First-principles data

substitutional C on the Si site with added H near the SiO2/4H-SiC{0001} interface, 6.4 Å into the 4H-SiC from interface 2, the C face, (000-1), of 4H-SiC against SiO2 / TASK (remark: one site in one model; shallow levels aren't counted; the passivant doesn't stay bonded at the defect) / thermodynamically stable charge state with E_F at the 4H-SiC valence band maximum: 1 e / lowest-formation-energy charge state at the 4H-SiC conduction band minimum: -1 e